Computed values

With harmonic transition-state theory on optB88-vdW//rev-vdW-DF2, we obtain for the elementary step BHOC(CH3)(CHC(CH3)(O))* → BOC(CH3)(CHC(CH3)(O))* + H* over the Mo(111) slab (remark: the same calculation in rev-vdW-DF2 missed its lab check on barriers) a decadic logarithm of the forward rate coefficient in s⁻¹ at 200 °C of 11.5, a decadic logarithm of the forward rate coefficient in s⁻¹ at 300 °C of 11.8, a decadic logarithm of the forward rate coefficient in s⁻¹ at 400 °C of 12.0 and a base-10 logarithm of the per-site reverse rate constant in s⁻¹ at 300 °C and unit coverages of 10.4.
With DFT (r2SCAN), we obtain for an In atom (bonded to 5 O; to 6 O without the defect; 2.40 Å from the defect) at an O vacancy (charge +2; the missing O was bonded to 2 In and 1 Ga; nearest metals Ga at 2.1 Å, In at 2.2 Å, In at 2.4 Å, Ga at 2.9 Å and Ga at 3.4 Å) in amorphous In-Ga oxide (In:Ga = 1:2) (remark: not checked against measurements; a learned potential made the glass; without the cell's charged background, about 0.2 eV higher per unit of positive charge; with the core hole its sign may differ) a ΔEB(In 1s, initial state) with respect to the pristine-film In average of -0.33 eV and an initial-state In 1s core-level binding energy shift relative to the same atom in the defect-free structure of 0.38 eV.
Calculations on a near-interface O dangling bond (one Si back-bond) in the SiO2/Si(110) system (5.7 Å into the amorphous SiO2 from interface 1, total charge 0, reaction: O-H → bare O + H on a nearby anion) with r²SCAN + harmonic transition-state theory (remark: one path at one site in one model; only H's modes are counted; no tunnelling; not checked against measurements) yield a deuterium kinetic isotope effect (kH/kD) on the forward rate constant at 125 °C of 3.0 and a deuterium kinetic isotope effect (kH/kD) on the forward rate constant at 400 °C of 2.2.
With DFT (r2SCAN), we obtain for an additional Ar atom in a-Ta2N (averaged over cells, excluding ZPE) (remark: not checked against measurements; the glass itself settled at a site, which makes this unsure; a most stable site has a host atom moved to another place, and a lower one may have been missed; a site's energy may be too low, if the glass itself settled; a learned potential made the glass) a minimum solution energy per Ar atom, referenced to gaseous Ar of 3.44 eV.
With DFT (r2SCAN), we obtain for a Ga atom (neighbours O at 1.97, 1.97, 2.00 and 2.16 Å; nearest metal Zn at 2.93 Å; 1.99 Å from the defect) with the most spin in its sphere at an O vacancy holding one H (charge 0; as H on metal; the missing O was bonded to 1 In, 1 Ga and 1 Zn; nearest metals Zn at 1.7 Å, Ga at 2.0 Å, In at 2.6 Å, Ga at 3.1 Å and Ga at 3.3 Å) in a-In–Ga–Zn–O with cation ratio In:Ga:Zn = 1:2:1 (remark: not checked against measurements; a learned potential made the glass; it may ionize in a larger cell; this method's Ga and In couplings were 30 to 70% too small in two measured radicals; the isotropic part lacks core polarization; this form is never the stable one in HSE06) an isotropic component of the ⁶⁹Ga hyperfine coupling tensor of 3121 MHz, a principal value of A(⁶⁹Ga) with the smallest magnitude of 3060 MHz, an intermediate-magnitude ⁶⁹Ga A-tensor principal component of 3061 MHz and a principal value of A(⁶⁹Ga) with the largest magnitude of 3241 MHz.
Calculations on the band of the O-H stretch of hydrogen-bonded OH bonded to Si (the higher in wavenumber of 2 such; one mode per cell) at the reacting site after the step O-SiMe3* + SiH2(NEt2)2 → O-SiH2(NEt2)* + SiMe3(NEt2) (earlier: SiMe3(NMe2) binds at O-H and loses NMe2 as HNMe2) on SiO2(101) (α-cristobalite, 4.9 single silanols/nm²) (simulation cell of 1.6 nm²) with DFT (PBEsol) (remark: not checked against measurements; the product may have lower forms) yield a per-cell infrared absorption intensity for light polarized normal to the surface of 21 km/mol.
Calculations on the Si(Al)–Va(N) pair in aluminum nitride (AlN) (spin magnetic moments of 0 and 1 μB in charge states -2 and -3, respectively) with DD-r²SCAN (remark: one charge is never the lowest (negative U)) yield a configuration-coordinate difference ΔQ between the q = -2 and q = -3 equilibrium geometries of 3.91 amu^½ Å and a largest single-atom relaxation between charge states -2 and -3 of 0.71 Å.
Calculations on the reaction Sn-O + HF → Sn-F + H-O of one molecule with one Sn-O bond in amorphous phase of ZnSnO3 (attack on the Sn of one SnO5 unit, at a 2.03 Å bond selected for a low-lying product, leaving O shared by 3 Sn at 114° and 144° to that bond) with r²SCAN+rVV10 (remark: this method missed its lab check on reaction energies; a learned potential made the glass; other bonds change too; the search is unsure in glasses with a metal; the molecule splits at another bond first; the attacked bond doesn't fully break) yield a ΔG of reaction at 25 °C, 1 bar per gas of -0.52 eV, a ΔG of reaction at 400 °C, 1 bar per gas of 0.08 eV and a ΔG of reaction at 900 °C, 1 bar per gas of 0.85 eV.
With TASK on r²SCAN+rVV10 geometries, we obtain for 2H-MoS2:W (P63/mmc, [W] = 7.7×10²⁰ cm⁻³, 4.17% of Mo sites) (bulk layered compound, periodic impurities in the neutral charge state, lattice vectors from r2SCAN+rVV10 before doping, SOC off) (remark: not checked against measurements) a CB group velocity divided by that of the pristine host, corrected for supercell folding and taken at the level one electron per impurity atom would reach of 1.02, a spectral weight of the unfolded conduction band at the level corresponding to one electron per dopant of 92 %, a W character of the CB (at EF for 1 e⁻ per dopant) of 3.2 % and a percentage contribution of the replaced atom to the undoped conduction band, at the level it would fill to if each dopant gave one electron of 2.9 %.
With DFT (r2SCAN), we obtain for an O atom (bonded to 1 In and 3 Zn; 3.33 Å from the defect) at interstitial H (charge -1; as a hydroxyl; nearest metals Zn at 2.5 Å, Zn at 2.6 Å, Zn at 2.7 Å, In at 2.9 Å and Zn at 3.2 Å) in amorphous In-Zn oxide (In:Zn = 1:1) (remark: such values missed their lab check; a learned potential made the glass; it may ionize in a larger cell; metals trap two of the electrons, and in HSE06 such forms are almost never as stable as charge +1) a ¹⁷O NMR quadrupolar coupling parameter C_Q of -1.67 MHz and an electric-field-gradient (EFG) asymmetry η of 0.32.
Calculations on the Be(Ga)–Sn(Ga) pair in β-gallium oxide (charge +1, spin 1/2, on the Ga site with 4 O at a mean 1.84 Å and the Ga site with 6 O at a mean 2.00 Å, about Cs symmetry, nucleus: Ga with 6 O at 1.94 to 2.09 Å, 4.18 Å from the atom with the most spin, mean of 2 alike) with DD-PBE0 on HSE06 geometries yield a nuclear quadrupole coupling constant (NQCC) of gallium-69 of 9.87 MHz and a ∫(ρ↑ − ρ↓) dV over the atom's Voronoi cell of 0.000 electrons.
With CCSD(T) with measured sublimation enthalpies and rev-vdW-DF2's formation energy of the solid, we obtain for the reaction MoCl4(g) + 8 SiH2I2(g) → MoSi2(s) + 4 SiI4(g) + 2 SiCl2(g) + 8 H2(g) a change in enthalpy on reaction, ΔH, at 298 K of -2.55 eV.
Calculations on a surface F atom (bonded to Si, and to Zr of the adsorbate; 0.3 Å above the adsorbate-free surface's top heavy atom) beside intact adsorbed ZrCp(NMe2)3 on F/Si(100)-(2×1) (1 ML, one F per dimer atom) (θ = 0.85 nm⁻²) with HSE06 ΔSCF on r²SCAN+rVV10 geometries (remark: its lab check passed, but had no case like this; at best metastable, as a reacted form is lower) yield a F 1s binding energy (referenced to the vacuum level of the adsorbate-free surface, calibrated to one measured line) of 690.77 eV.
Calculations on the second transition state in the aqueous cleavage of the Si-Si bond of SiH2(OH)-SiH3 (a cluster model of silicon) by water (helped by NH3) (3 further explicit waters, etchant at 1 mol/L, associative path; at this point: Si-Si breaks) with B3LYP-D4/C-PCM yield a Si–Si_LG distance (LG: leaving group) of 2.959 Å and a magnitude of the imaginary frequency ν‡ of 127 cm-1.
With r²SCAN+rVV10, we obtain for an N atom (in C10H24N3W; bonded to C and W, and to Ti of the surface) of the adsorbed product of the step W(NtBu)2(NMe2)2 → W(NtBu)2(NMe2)* + NMe2* on pristine TiN(100) (θ = 0.86 nm⁻²) (remark: the product may have lower forms) a length of the N–C bond of 1.47 Å, a length of the N–W bond of 1.87 Å, a N–Ti(surf) bond length of 2.16 Å and a height h above the top non-H atom of the adsorbate-free slab of 2.2 Å.
With optB88-vdW//rev-vdW-DF2, we obtain for Cu(hfac)(vtms) adsorbed on Al/Cu-terminated η2-CuAl(001) (axes b < c < a) (hfac: hexafluoroacetylacetonate, vtms: vinyltrimethylsilane, SiC5H12) (remark: the same calculation in rev-vdW-DF2 missed its lab check on binding energies) an adsorption free energy in the harmonic approximation at 200 °C and 10 Pa of -2.59 eV, an adsorption free energy in the harmonic approximation at 300 °C and 10 Pa of -2.28 eV and an adsorption free energy in the harmonic approximation at 400 °C and 10 Pa of -1.97 eV.